{"formula": "PbTaS2", "sg": "P63/mmc", "xc": "PBEsol", "bulk resistivity at room temperature [uOhm cm]": 18.4}
{"formula": "tetragonal Sr2RhH2", "sg": "No. 139", "xc": "r2SCAN", "bulk resistivity at room temperature [uOhm cm]": 41.5}